Simulation summary

| Crystal | Symmetry | Case | Method | Remark | Principal ⁹Be hyperfine value (smallest in size) [MHz] | Principal ⁹Be hyperfine value (middle in size) [MHz] | Principal ⁹Be hyperfine value (largest in size) [MHz] |
|---|---|---|---|---|---|---|---|
| diamond cubic Si | Fd-3m | Be on Si's site, charge -1, spin 1/2, about C3v symmetry, nucleus: Be with 4 Si at 2.20 to 2.37 Å, part of the defect, 2.37 Å from the atom with the most spin | HSE06 | probably depends on the cell's size | -0.05 | -0.05 | -5.40 |